Relaxed structures from a DFT study of these cases:
- a layer of atomic F on the Si-terminated Mo3Si(110) surface; 4.4 F atoms/nm²
- subsurface interstitial F under the Si-terminated Mo3Si(110) surface
- inward diffusion of F at the Si-terminated Mo3Si(110) surface
- outward diffusion of F at the Si-terminated Mo3Si(110) surface
- the transition state for diffusion of F into the Si-terminated Mo3Si(110) surface

They can include metastable forms, forms that only their symmetry keeps from distorting, and reference structures, such as a clean host or a free molecule. Many lattices were held, and may come from another functional. Learned potentials proposed many of the starting structures, and made any amorphous part.

A slab (3 F, 36 Mo and 16 Si atoms), relaxed in rev-vdW-DF2 with the first 16 atoms held:
55
Lattice="8.4742 0 0 -2.8247 7.9895 0 0 0 23.9" pbc="T T F"
Si 0 0 5.5
Si 4.237 0 5.5
Si -1.412 3.995 5.5
Si 2.825 3.995 5.5
Mo 6.356 1.498 6.365
Mo 0.706 2.497 6.365
Mo 0.706 5.493 6.365
Mo 3.531 6.491 6.365
Mo 2.119 0 7.23
Mo 3.531 1.997 7.23
Mo 4.943 3.995 7.23
Mo -2.119 5.992 7.23
Mo 7.768 0.499 8.095
Mo -0.706 3.495 8.095
Mo 2.119 4.494 8.095
Mo 2.119 7.49 8.095
Si 1.411 2 8.93
Si 5.653 1.995 8.931
Si 0.004 5.99 8.933
Si 4.234 5.992 8.93
Mo 3.516 0.512 9.841
Mo 3.545 3.485 9.837
Mo 6.339 4.503 9.841
Mo -2.102 7.479 9.839
Mo -0.703 1.997 10.67
Mo 0.706 3.996 10.685
Mo 2.117 5.992 10.685
Mo 3.532 7.987 10.67
Mo 2.109 1.507 11.546
Mo 4.951 2.492 11.542
Mo 4.932 5.499 11.546
Mo -0.695 6.483 11.547
Si 4.238 0.008 12.424
Si 2.827 3.993 12.428
Si 7.055 3.991 12.424
Si -2.817 7.984 12.412
Mo 6.435 1.442 13.248
Mo 0.639 2.54 13.28
Mo 0.762 5.454 13.279
Mo 3.468 6.541 13.28
Mo 2.112 0.002 14.106
Mo 3.526 1.994 14.114
Mo 4.943 4 14.112
Mo 6.352 5.998 14.108
Mo 7.838 0.451 15.026
Mo -0.75 3.549 15.015
Mo 2.152 4.47 14.999
Mo 2.055 7.516 15.014
Si 5.731 1.942 15.631
Si 1.403 2.016 15.774
Si 0.014 5.983 15.799
Si 4.216 5.995 15.774
F 1.683 1.823 17.376
F 4.495 5.801 17.376
F -0.288 6.239 17.387

A slab (3 F, 36 Mo and 16 Si atoms), relaxed in rev-vdW-DF2 with the first 16 atoms held:
55
Lattice="8.4742 0 0 -2.8247 7.9895 0 0 0 23.9" pbc="T T F"
Si 0 0 5.5
Si 4.237 0 5.5
Si -1.412 3.995 5.5
Si 2.825 3.995 5.5
Mo 6.356 1.498 6.365
Mo 0.706 2.497 6.365
Mo 0.706 5.493 6.365
Mo 3.531 6.491 6.365
Mo 2.119 0 7.23
Mo 3.531 1.997 7.23
Mo 4.943 3.995 7.23
Mo -2.119 5.992 7.23
Mo 7.768 0.499 8.095
Mo -0.706 3.495 8.095
Mo 2.119 4.494 8.095
Mo 2.119 7.49 8.095
Si 1.41 1.999 8.933
Si 5.649 1.996 8.928
Si 0.001 5.993 8.928
Si 4.233 5.995 8.932
Mo 3.513 0.512 9.837
Mo 3.547 3.481 9.839
Mo 6.343 4.503 9.835
Mo -2.1 7.48 9.839
Mo 6.355 0.003 10.675
Mo 7.767 1.997 10.67
Mo 0.707 3.996 10.67
Mo 2.115 5.992 10.675
Mo 4.955 2.489 11.548
Mo 4.937 5.497 11.538
Mo -0.695 6.483 11.548
Mo 2.097 1.513 11.554
Si 4.236 0 12.413
Si 8.471 0.002 12.416
Si -1.409 3.992 12.412
Si 2.822 3.997 12.416
Mo 3.464 6.539 13.242
Mo 6.444 1.48 13.303
Mo 0.616 2.561 13.268
Mo 0.752 5.416 13.303
Mo 3.537 1.993 14.084
Mo 4.957 3.98 14.117
Mo -2.1 5.984 14.117
Mo -0.7 7.985 14.084
Mo 7.868 0.439 15.022
Mo 2.208 4.421 15.022
Mo 2.068 7.525 15.003
Mo -0.889 3.624 15.166
Si 1.354 2.038 15.639
Si 4.166 6.043 15.64
Si 5.584 1.961 15.763
Si 0.014 6.065 15.764
F -0.961 3.674 17.09
F 5.253 1.998 17.361
F -0.135 6.365 17.362

A slab (3 F, 36 Mo and 16 Si atoms), relaxed in rev-vdW-DF2 with the first 16 atoms held:
55
Lattice="8.4742 0 0 -2.8247 7.9895 0 0 0 23.9" pbc="T T F"
Si 0 0 5.5
Si 4.237 0 5.5
Si -1.412 3.995 5.5
Si 2.825 3.995 5.5
Mo 6.356 1.498 6.365
Mo 0.706 2.497 6.365
Mo 0.706 5.493 6.365
Mo 3.531 6.491 6.365
Mo 2.119 0 7.23
Mo 3.531 1.997 7.23
Mo 4.943 3.995 7.23
Mo -2.119 5.992 7.23
Mo 7.768 0.499 8.095
Mo -0.706 3.495 8.095
Mo 2.119 4.494 8.095
Mo 2.119 7.49 8.095
Si 1.416 1.983 8.946
Si 5.656 1.995 8.932
Si 0.012 5.987 8.894
Si 4.247 5.991 8.941
Mo 3.547 3.483 9.833
Mo 6.342 4.514 9.843
Mo -2.1 7.475 9.831
Mo 3.512 0.514 9.852
Mo 0.741 3.957 10.647
Mo 6.347 0.004 10.683
Mo -0.708 2.004 10.696
Mo 2.152 5.979 10.653
Mo -0.62 6.395 11.388
Mo 4.962 2.512 11.548
Mo 2.095 1.47 11.629
Mo 4.946 5.533 11.598
Si 8.424 0.036 12.45
Si 4.274 0.095 12.409
Si 2.898 3.95 12.386
Si 7.008 4.011 12.436
Mo 0.925 5.263 13.211
Mo 6.391 1.506 13.335
Mo 0.569 2.576 13.34
Mo 3.411 6.605 13.313
F -0.561 6.605 13.48
Mo 3.42 2.017 14.18
Mo 4.851 4.045 14.166
Mo 6.039 6.148 14.356
Mo 1.74 0.306 14.503
Mo -0.892 3.658 15.073
Mo 1.964 7.606 15.071
Mo 7.609 0.605 15.242
Mo 2.08 4.531 15.153
Si 3.977 6.123 15.772
Si 5.504 2.094 15.857
Si 1.141 2.294 15.858
Si -0.045 6.033 15.981
F 5.165 2.381 17.441
F -0.26 6.146 17.605

A slab (3 F, 36 Mo and 16 Si atoms), relaxed in rev-vdW-DF2 with the first 16 atoms held:
55
Lattice="8.4742 0 0 -2.8247 7.9895 0 0 0 23.9" pbc="T T F"
Si 0 0 5.5
Si 4.237 0 5.5
Si -1.412 3.995 5.5
Si 2.825 3.995 5.5
Mo 6.356 1.498 6.365
Mo 0.706 2.497 6.365
Mo 0.706 5.493 6.365
Mo 3.531 6.491 6.365
Mo 2.119 0 7.23
Mo 3.531 1.997 7.23
Mo 4.943 3.995 7.23
Mo -2.119 5.992 7.23
Mo 7.768 0.499 8.095
Mo -0.706 3.495 8.095
Mo 2.119 4.494 8.095
Mo 2.119 7.49 8.095
Si 1.395 2.005 8.919
Si 5.654 2.009 8.931
Si -0.012 6.006 8.937
Si 4.232 6.004 8.931
Mo 3.523 0.529 9.825
Mo 3.563 3.502 9.827
Mo 6.34 4.505 9.829
Mo -2.104 7.478 9.884
Mo 6.299 0.006 10.641
Mo 7.748 1.998 10.69
Mo 0.689 4.01 10.657
Mo 2.096 5.982 10.687
Mo 2.157 1.633 11.428
Mo 4.894 5.42 11.55
Mo 4.947 2.472 11.565
Mo -0.682 6.434 11.589
Si 5.369 7.761 12.334
Si 7.025 3.991 12.421
Si 2.805 3.977 12.456
Si 1.383 7.988 12.457
F 1.162 0.685 13.024
Mo 6.428 1.4 13.326
Mo 0.562 2.702 13.316
Mo 3.401 6.485 13.315
Mo 0.783 5.445 13.367
Mo 4.954 3.969 14.142
Mo 3.534 1.968 14.168
Mo -2.056 5.955 14.209
Mo -0.457 7.75 14.533
Mo -0.81 3.529 15.096
Mo 2.213 4.401 15.115
Mo 7.733 0.463 15.198
Mo 2.098 7.481 15.185
Si 1.305 2.001 15.7
Si 4.202 5.992 15.694
Si 5.636 1.945 15.837
Si 0.145 5.808 16.02
F 5.313 2.262 17.42
F -0.19 5.83 17.628

A slab (3 F, 36 Mo and 16 Si atoms), relaxed in rev-vdW-DF2 with the first 16 atoms held:
55
Lattice="8.4742 0 0 -2.8247 7.9895 0 0 0 23.9" pbc="T T F"
Si 0 0 5.5
Si 4.237 0 5.5
Si -1.412 3.995 5.5
Si 2.825 3.995 5.5
Mo 6.356 1.498 6.365
Mo 0.706 2.497 6.365
Mo 0.706 5.493 6.365
Mo 3.531 6.491 6.365
Mo 2.119 0 7.23
Mo 3.531 1.997 7.23
Mo 4.943 3.995 7.23
Mo -2.119 5.992 7.23
Mo 7.768 0.499 8.095
Mo -0.706 3.495 8.095
Mo 2.119 4.494 8.095
Mo 2.119 7.49 8.095
Si 1.399 1.992 8.937
Si 5.698 1.953 8.935
Si -0.013 6.021 8.922
Si 4.214 6.019 8.953
Mo 3.741 3.442 9.675
Mo 6.31 4.528 9.817
Mo 3.486 0.488 9.87
Mo -2.121 7.465 9.867
Mo 0.487 4.111 10.624
Mo 7.767 1.997 10.697
Mo 2.047 6.044 10.681
Mo 3.524 7.977 10.696
F 2.414 3.482 11.323
Mo 2.06 1.317 11.649
Mo 4.994 2.468 11.553
Mo 4.932 5.473 11.581
Mo -0.756 6.462 11.612
Si 7.024 3.984 12.478
Si 1.39 7.968 12.489
Si 5.6 7.971 12.483
Si 2.896 4.123 12.953
Mo 6.395 1.436 13.338
Mo 0.589 2.525 13.348
Mo 3.438 6.552 13.311
Mo 0.719 5.441 13.368
Mo 3.528 1.958 14.197
Mo 5.008 3.946 14.248
Mo 6.341 5.991 14.183
Mo -0.741 7.974 14.199
Mo 7.801 0.452 15.13
Mo -0.795 3.526 15.116
Mo 2.019 7.518 15.115
Mo 2.057 4.504 15.263
Si 1.33 2.046 15.741
Si 4.134 6.037 15.717
Si 5.657 1.933 15.877
Si -0.049 5.983 15.888
F 5.388 2.143 17.486
F -0.399 6.225 17.476

A slab (3 F, 36 Mo and 16 Si atoms), relaxed in rev-vdW-DF2 with the first 16 atoms held:
55
Lattice="8.4742 0 0 -2.8247 7.9895 0 0 0 23.9" pbc="T T F"
Si 0 0 5.5
Si 4.237 0 5.5
Si -1.412 3.995 5.5
Si 2.825 3.995 5.5
Mo 6.356 1.498 6.365
Mo 0.706 2.497 6.365
Mo 0.706 5.493 6.365
Mo 3.531 6.491 6.365
Mo 2.119 0 7.23
Mo 3.531 1.997 7.23
Mo 4.943 3.995 7.23
Mo -2.119 5.992 7.23
Mo 7.768 0.499 8.095
Mo -0.706 3.495 8.095
Mo 2.119 4.494 8.095
Mo 2.119 7.49 8.095
Si 5.717 1.949 8.919
Si -0.014 6.002 8.932
Si 1.392 2.009 8.957
Si 4.22 6.007 8.957
Mo 3.727 3.357 9.665
Mo 3.484 0.516 9.838
Mo 6.325 4.533 9.838
Mo -2.112 7.486 9.855
Mo 6.344 0.009 10.701
Mo 7.755 2.005 10.701
Mo 0.513 4.047 10.656
Mo 2.004 6.157 10.655
F 2.569 4.175 11.18
Mo 2.108 1.44 11.607
Mo 4.967 2.48 11.574
Mo 4.995 5.521 11.607
Mo -0.75 6.523 11.614
Si 4.221 0.01 12.484
Si 8.444 0.021 12.485
Si 7.047 4.006 12.485
Si 2.845 3.981 12.991
Mo 6.411 1.458 13.34
Mo 0.637 2.564 13.31
Mo 3.445 6.533 13.309
Mo 0.734 5.473 13.378
Mo 2.1 0.001 14.191
Mo 3.578 1.941 14.248
Mo -2.125 6.01 14.189
Mo 5.013 3.968 14.25
Mo 7.815 0.465 15.122
Mo -0.772 3.55 15.116
Mo 2.043 7.531 15.112
Mo 2.067 4.53 15.285
Si 1.327 2.064 15.725
Si 4.145 6.05 15.724
Si 5.696 1.961 15.889
Si -0.037 6.018 15.889
F 5.414 2.114 17.503
F -0.377 6.268 17.478

A slab (3 F, 36 Mo and 16 Si atoms), relaxed in rev-vdW-DF2 with the first 16 atoms held:
55
Lattice="8.4742 0 0 -2.8247 7.9895 0 0 0 23.9" pbc="T T F"
Si 0 0 5.5
Si 4.237 0 5.5
Si -1.412 3.995 5.5
Si 2.825 3.995 5.5
Mo 6.356 1.498 6.365
Mo 0.706 2.497 6.365
Mo 0.706 5.493 6.365
Mo 3.531 6.491 6.365
Mo 2.119 0 7.23
Mo 3.531 1.997 7.23
Mo 4.943 3.995 7.23
Mo -2.119 5.992 7.23
Mo 7.768 0.499 8.095
Mo -0.706 3.495 8.095
Mo 2.119 4.494 8.095
Mo 2.119 7.49 8.095
Si 1.472 2.009 8.907
Si 5.623 2.016 8.883
Si 4.247 5.932 8.906
Si 0 5.992 8.941
Mo -2.069 7.456 9.813
Mo 3.525 0.547 9.904
Mo 3.497 3.519 9.907
Mo 6.309 4.484 9.904
Mo -0.532 1.95 10.509
Mo 3.635 7.841 10.508
Mo 0.655 4.037 10.716
Mo 2.062 6.027 10.715
Mo 2.035 1.544 11.612
F 6.252 1.569 11.602
Mo 4.872 5.556 11.612
Mo -0.775 6.54 11.615
Mo 4.624 2.723 11.86
Si 4.085 0.053 12.539
Si 6.962 4.119 12.539
Si 8.395 0.056 12.557
Si 2.634 4.131 12.569
Mo 0.492 2.601 13.325
Mo 3.361 6.661 13.325
Mo 0.653 5.531 13.399
Mo 6.28 1.556 13.691
Mo 2.012 0.083 14.229
Mo 6.242 6.065 14.23
Mo 3.381 2.103 14.315
Mo 4.795 4.1 14.315
Mo -0.915 3.631 15.16
Mo 2.052 4.541 15.177
Mo 1.921 7.643 15.161
Mo 7.738 0.52 15.284
Si 1.179 2.165 15.753
Si 4.001 6.156 15.752
Si -0.129 6.082 15.879
Si 5.427 2.148 16.014
F -0.373 6.254 17.497
F 5.253 2.3 17.636

A slab (3 F, 36 Mo and 16 Si atoms), relaxed in rev-vdW-DF2 with the first 16 atoms held:
55
Lattice="8.4742 0 0 -2.8247 7.9895 0 0 0 23.9" pbc="T T F"
Si 0 0 5.5
Si 4.237 0 5.5
Si -1.412 3.995 5.5
Si 2.825 3.995 5.5
Mo 6.356 1.498 6.365
Mo 0.706 2.497 6.365
Mo 0.706 5.493 6.365
Mo 3.531 6.491 6.365
Mo 2.119 0 7.23
Mo 3.531 1.997 7.23
Mo 4.943 3.995 7.23
Mo -2.119 5.992 7.23
Mo 7.768 0.499 8.095
Mo -0.706 3.495 8.095
Mo 2.119 4.494 8.095
Mo 2.119 7.49 8.095
Si 1.443 1.976 8.838
Si 5.587 1.986 8.902
Si 4.228 5.999 8.942
Si -0.01 6.056 8.9
Mo 6.294 4.538 9.804
Mo 3.548 0.487 9.906
Mo 3.539 3.452 9.907
Mo -2.074 7.497 9.908
Mo 7.549 2.063 10.545
Mo 0.569 4.182 10.543
Mo 2.168 5.961 10.72
Mo 3.576 7.953 10.72
F 0.884 2.377 11.416
Mo 5.025 2.452 11.614
Mo 5.005 5.45 11.606
Mo -0.636 6.43 11.614
Mo 2.456 1.257 11.901
Si -1.331 3.937 12.528
Si 2.966 3.943 12.549
Si -2.729 7.877 12.548
Si 1.614 7.847 12.576
Mo 6.559 1.387 13.361
Mo 0.879 5.337 13.361
Mo 3.587 6.453 13.369
Mo 0.767 2.452 13.562
Mo 5.071 3.893 14.224
Mo -1.98 5.906 14.223
Mo 3.699 1.886 14.315
Mo -0.546 7.869 14.315
Mo 7.949 0.371 15.166
Mo -0.633 3.443 15.228
Mo 2.3 4.366 15.165
Mo 2.191 7.439 15.175
Si 4.308 5.942 15.761
Si 1.505 1.932 15.877
Si 5.823 1.875 15.905
Si 0.174 5.869 15.905
F 5.535 2.094 17.512
F -0.13 6.063 17.512

A slab (3 F, 36 Mo and 16 Si atoms), relaxed in rev-vdW-DF2 with the first 16 atoms held:
55
Lattice="8.4742 0 0 -2.8247 7.9895 0 0 0 23.9" pbc="T T F"
Si 0 0 5.5
Si 4.237 0 5.5
Si -1.412 3.995 5.5
Si 2.825 3.995 5.5
Mo 6.356 1.498 6.365
Mo 0.706 2.497 6.365
Mo 0.706 5.493 6.365
Mo 3.531 6.491 6.365
Mo 2.119 0 7.23
Mo 3.531 1.997 7.23
Mo 4.943 3.995 7.23
Mo -2.119 5.992 7.23
Mo 7.768 0.499 8.095
Mo -0.706 3.495 8.095
Mo 2.119 4.494 8.095
Mo 2.119 7.49 8.095
Si 1.407 2 8.932
Si 5.648 1.999 8.928
Si 0.002 5.991 8.933
Si 4.233 5.996 8.932
Mo 3.515 0.51 9.833
Mo 3.545 3.485 9.834
Mo 6.34 4.506 9.833
Mo -2.097 7.475 9.845
Mo 6.356 0.006 10.667
Mo 7.762 1.996 10.667
Mo 0.699 4.001 10.682
Mo 2.11 5.998 10.683
Mo 2.11 1.512 11.536
Mo 4.947 2.494 11.549
Mo 4.928 5.496 11.536
Mo -0.683 6.475 11.561
Si 8.468 0.004 12.408
Si -1.412 4.013 12.416
Si 2.805 4.008 12.41
Si 1.396 7.984 12.417
Mo 6.419 1.453 13.287
Mo 0.62 2.537 13.253
Mo 3.465 6.559 13.252
Mo 0.762 5.453 13.396
Mo 2.09 0.015 14.086
Mo 3.535 1.987 14.095
Mo 4.954 3.994 14.094
Mo 6.331 6.014 14.085
Mo -0.832 3.491 15.014
Mo 2.319 4.353 14.991
Mo 2.081 7.612 15.014
Mo 7.797 0.478 15.069
Si 1.339 2.048 15.653
Si 4.166 6.045 15.652
Si 5.646 1.999 15.817
Si -0.064 6.037 15.758
F -0.654 4.946 16.934
F 0.787 6.953 16.927
F 5.274 2.273 17.394

A slab (3 F, 36 Mo and 16 Si atoms), relaxed in rev-vdW-DF2 with the first 16 atoms held:
55
Lattice="8.4742 0 0 -2.8247 7.9895 0 0 0 23.9" pbc="T T F"
Si 0 0 5.5
Si 4.237 0 5.5
Si -1.412 3.995 5.5
Si 2.825 3.995 5.5
Mo 6.356 1.498 6.365
Mo 0.706 2.497 6.365
Mo 0.706 5.493 6.365
Mo 3.531 6.491 6.365
Mo 2.119 0 7.23
Mo 3.531 1.997 7.23
Mo 4.943 3.995 7.23
Mo -2.119 5.992 7.23
Mo 7.768 0.499 8.095
Mo -0.706 3.495 8.095
Mo 2.119 4.494 8.095
Mo 2.119 7.49 8.095
Si 1.4 2.002 8.934
Si 5.658 1.997 8.927
Si -0.001 5.988 8.937
Si 4.235 6 8.934
Mo 3.519 0.503 9.823
Mo 3.541 3.48 9.819
Mo 6.344 4.508 9.831
Mo -2.101 7.485 9.847
Mo 6.351 0.008 10.677
Mo 7.758 2.001 10.683
Mo 0.699 4.003 10.69
Mo 2.121 5.994 10.683
Mo 2.106 1.484 11.532
Mo 4.926 2.509 11.531
Mo 4.932 5.508 11.537
Mo -0.68 6.495 11.569
Si 2.843 4.007 12.411
Si 4.214 0.005 12.451
Si -1.431 4.078 12.457
Si 5.66 7.918 12.47
Mo 6.428 1.497 13.242
Mo 0.66 2.519 13.202
Mo 0.762 5.439 13.343
Mo 3.457 6.543 13.274
Mo 3.494 1.976 14.046
Mo -0.786 7.878 14.092
Mo 5.048 4.147 14.159
Mo 7.723 0.592 15.035
Mo -0.741 3.535 15.028
Mo 2.28 4.348 14.982
Mo 2.013 7.517 15.047
Si 1.374 1.978 15.6
Si 5.532 1.946 15.679
Si 4.063 6.114 15.69
Si 0.21 5.797 15.935
F -1.471 6.597 16.158
Mo 6.042 4.633 16.342
F 5.341 2.869 17.284
F 0.455 5.937 17.566

A slab (3 F, 36 Mo and 16 Si atoms), relaxed in rev-vdW-DF2 with the first 16 atoms held:
55
Lattice="8.4742 0 0 -2.8247 7.9895 0 0 0 23.9" pbc="T T F"
Si 0 0 5.5
Si 4.237 0 5.5
Si -1.412 3.995 5.5
Si 2.825 3.995 5.5
Mo 6.356 1.498 6.365
Mo 0.706 2.497 6.365
Mo 0.706 5.493 6.365
Mo 3.531 6.491 6.365
Mo 2.119 0 7.23
Mo 3.531 1.997 7.23
Mo 4.943 3.995 7.23
Mo -2.119 5.992 7.23
Mo 7.768 0.499 8.095
Mo -0.706 3.495 8.095
Mo 2.119 4.494 8.095
Mo 2.119 7.49 8.095
Si 1.418 1.99 8.94
Si 5.654 1.991 8.931
Si 0.008 5.981 8.898
Si 4.253 5.993 8.946
Mo 3.507 0.503 9.841
Mo 3.548 3.485 9.831
Mo -2.096 7.477 9.83
Mo 6.336 4.504 9.859
Mo 2.169 5.971 10.647
Mo 7.764 2 10.676
Mo 0.724 3.972 10.657
Mo 3.53 7.984 10.695
Mo -0.58 6.462 11.393
Mo 4.927 2.46 11.545
Mo 2.079 1.487 11.586
Mo 4.965 5.518 11.635
Si 4.197 0.035 12.441
Si 8.432 0.03 12.45
Si 2.889 3.934 12.385
Si 6.969 3.887 12.403
Mo 1.029 5.38 13.222
Mo 6.356 1.442 13.334
Mo 0.559 2.569 13.302
Mo 3.416 6.586 13.346
F -0.801 6.202 13.469
Mo 3.464 2.065 14.159
Mo 4.902 4.092 14.181
Mo 1.911 0.206 14.307
Mo 5.935 6.255 14.527
Mo -0.857 3.575 15.078
Mo 1.896 7.603 15.081
Mo 7.634 0.602 15.235
Mo 2.088 4.495 15.154
Si 1.23 2.154 15.742
Si 5.515 2.088 15.853
Si 3.857 6.144 15.874
Si -0.043 6 15.976
F 5.131 2.295 17.44
F -0.218 6.185 17.599

A slab (3 F, 36 Mo and 16 Si atoms), relaxed in rev-vdW-DF2 with the first 16 atoms held:
55
Lattice="8.4742 0 0 -2.8247 7.9895 0 0 0 23.9" pbc="T T F"
Si 0 0 5.5
Si 4.237 0 5.5
Si -1.412 3.995 5.5
Si 2.825 3.995 5.5
Mo 6.356 1.498 6.365
Mo 0.706 2.497 6.365
Mo 0.706 5.493 6.365
Mo 3.531 6.491 6.365
Mo 2.119 0 7.23
Mo 3.531 1.997 7.23
Mo 4.943 3.995 7.23
Mo -2.119 5.992 7.23
Mo 7.768 0.499 8.095
Mo -0.706 3.495 8.095
Mo 2.119 4.494 8.095
Mo 2.119 7.49 8.095
Si 1.421 1.995 8.94
Si 5.662 1.993 8.897
Si 0.007 5.99 8.931
Si 4.242 5.977 8.946
Mo 3.519 0.52 9.841
Mo 3.55 3.479 9.83
Mo -2.104 7.477 9.832
Mo 6.339 4.509 9.857
Mo 3.567 7.95 10.647
Mo -0.678 1.987 10.656
Mo 0.701 3.998 10.678
Mo 2.121 5.995 10.695
Mo 5.017 2.39 11.392
Mo -0.68 6.516 11.546
Mo 2.117 1.539 11.589
Mo 4.925 5.464 11.634
Si 4.189 0.024 12.44
Si -1.349 4.111 12.405
Si -2.747 7.949 12.385
Si 2.78 4.026 12.45
Mo 6.569 1.24 13.219
Mo 0.589 2.611 13.305
Mo 0.755 5.509 13.334
Mo 3.401 6.569 13.345
F 5.162 2.669 13.471
Mo 2.03 0.042 14.161
Mo 6.248 6 14.181
Mo 3.256 2.13 14.318
Mo 4.555 4.304 14.523
Mo -0.839 3.609 15.076
Mo 1.935 7.66 15.078
Mo 7.749 0.53 15.155
Mo 1.971 4.588 15.238
Si 1.192 2.118 15.748
Si -0.135 6.089 15.854
Si 3.965 6.298 15.872
Si 5.619 2.035 15.977
F -0.461 6.384 17.439
F 5.385 2.13 17.6

A slab (3 F, 36 Mo and 16 Si atoms), relaxed in rev-vdW-DF2 with the first 16 atoms held:
55
Lattice="8.4742 0 0 -2.8247 7.9895 0 0 0 23.9" pbc="T T F"
Si 0 0 5.5
Si 4.237 0 5.5
Si -1.412 3.995 5.5
Si 2.825 3.995 5.5
Mo 6.356 1.498 6.365
Mo 0.706 2.497 6.365
Mo 0.706 5.493 6.365
Mo 3.531 6.491 6.365
Mo 2.119 0 7.23
Mo 3.531 1.997 7.23
Mo 4.943 3.995 7.23
Mo -2.119 5.992 7.23
Mo 7.768 0.499 8.095
Mo -0.706 3.495 8.095
Mo 2.119 4.494 8.095
Mo 2.119 7.49 8.095
Si 1.409 2.002 8.934
Si 5.649 1.997 8.929
Si 0 5.992 8.927
Si 4.231 5.993 8.934
Mo 3.515 0.514 9.833
Mo 3.554 3.479 9.842
Mo 6.336 4.505 9.833
Mo -2.104 7.48 9.834
Mo 6.35 0.009 10.676
Mo 7.758 2 10.675
Mo 0.705 3.998 10.669
Mo 2.115 5.991 10.669
Mo 2.109 1.505 11.542
Mo 4.933 5.499 11.542
Mo -0.7 6.487 11.541
Mo 4.963 2.483 11.566
Si 4.232 0.011 12.407
Si 8.463 0.008 12.4
Si 2.814 4.002 12.419
Si 7.049 3.996 12.406
Mo 0.632 2.548 13.249
Mo 3.457 6.544 13.249
Mo 0.764 5.451 13.283
Mo 6.434 1.443 13.372
Mo 2.094 0.012 14.1
Mo 3.532 2.005 14.092
Mo 4.936 3.992 14.092
Mo 6.335 6.011 14.1
Mo -0.769 3.592 14.989
Mo 2.005 7.515 14.989
Mo 7.897 0.407 15.095
Mo 2.145 4.476 15.057
Si 1.364 2.08 15.642
Si 4.143 6.01 15.642
Si -0.01 5.998 15.771
Si 5.612 2.022 15.862
F 6.857 1.147 16.889
F 4.896 2.54 17.246
F -0.331 6.219 17.368

A slab (3 F, 36 Mo and 16 Si atoms), relaxed in rev-vdW-DF2 with the first 16 atoms held:
55
Lattice="8.4742 0 0 -2.8247 7.9895 0 0 0 23.9" pbc="T T F"
Si 0 0 5.5
Si 4.237 0 5.5
Si -1.412 3.995 5.5
Si 2.825 3.995 5.5
Mo 6.356 1.498 6.365
Mo 0.706 2.497 6.365
Mo 0.706 5.493 6.365
Mo 3.531 6.491 6.365
Mo 2.119 0 7.23
Mo 3.531 1.997 7.23
Mo 4.943 3.995 7.23
Mo -2.119 5.992 7.23
Mo 7.768 0.499 8.095
Mo -0.706 3.495 8.095
Mo 2.119 4.494 8.095
Mo 2.119 7.49 8.095
Si 5.689 1.99 8.939
Si -0.013 5.991 8.95
Si 4.232 5.997 8.948
Si 1.385 1.997 8.951
Mo 3.567 3.332 9.643
Mo 3.52 0.483 9.837
Mo 6.361 4.553 9.871
Mo -2.081 7.522 9.859
Mo 6.378 0.02 10.691
Mo -0.701 2.032 10.703
Mo 0.707 4.049 10.718
Mo 2.06 6.082 10.701
Mo 5.01 2.406 11.534
F 3.733 4.169 11.546
Mo 2.132 1.519 11.576
Mo 5.116 5.759 11.626
Mo -0.68 6.557 11.607
Si 4.235 0.05 12.479
Si 0.032 0.125 12.506
Si -1.427 4.047 12.492
Si 2.614 4.05 12.953
Mo 0.619 2.595 13.319
Mo 3.47 6.616 13.346
Mo 6.423 1.512 13.353
Mo 0.706 5.558 13.401
Mo 2.115 0.062 14.209
Mo 3.576 2.043 14.197
Mo -2.114 6.073 14.214
Mo 4.984 4.051 14.272
Mo 7.825 0.518 15.133
Mo -0.781 3.618 15.126
Mo 2.042 7.585 15.108
Mo 2.061 4.591 15.304
Si 1.333 2.126 15.723
Si 4.147 6.103 15.753
Si 5.67 2.045 15.873
Si -0.036 6.074 15.927
F 5.379 2.167 17.488
F -0.377 6.358 17.509
